formula & theory & powder SHG coefficient [pm/V] & largest nonlinear optical coefficient d with fundamental and second harmonic polarised in the same direction [pm/V] & Miller's delta [pm/V] \\
\hline
santite (KB$_5$O$_6$(OH)$_4$·2H$_2$O) & DFT (r2SCAN) & 0.06 & 0.14 & 0.041 \\